Calculated properties

Q: What does r2SCAN give for Si-site As impurity at the Lomer edge dislocation with C core in SiC (F-43m, #216) (Burgers vector 1/2⟨110⟩, line along ⟨110⟩, glide plane (001), core structure: 5/7 ring, one defect per 12.3 Å of line) (remark: the crystal between the cell's cores is strongly sheared)?
A: The distance from As to its nearest atom (at the core, charge +1) is 1.91 Å, the Löwdin charge of As (at the core, charge +1) is 1.08 e, the distance of its best site from the core's centre (charge +1) is 2.2 Å and the excess Voronoi volume of its best site in the clean core (charge +1) is 8.5 %.